We ran DFT (r2SCAN) on a Zn atom (bonded to 4 O at 1.94 to 2.03 Å) in amorphous InGaZnO4 of low density (4.75 g/cm³) (defect-free, quenched sample 4) (remark: such values missed their lab check; a learned potential made the glass) and found that its ⁶⁷Zn C_Q is 43.0 MHz and its EFG tensor asymmetry is 0.11. We ran HSE06 on r2SCAN geometries on an O atom (bonded to 2 In and 2 Zn; 3.17 Å from the defect) at an O vacancy (charge +2; the missing O was bonded to 1 In, 1 Ga and 2 Zn; nearest metals Zn at 2.3 Å, Zn at 2.3 Å, Ga at 2.9 Å, Ga at 3.2 Å and In at 3.7 Å) in amorphous 4:2:3 indium-gallium-zinc oxide (remark: such values missed their lab check; a learned potential made the glass; includes a lasting rearrangement of the glass) and found that its ¹⁷O quadrupole coupling constant (C_Q) is 2.82 MHz.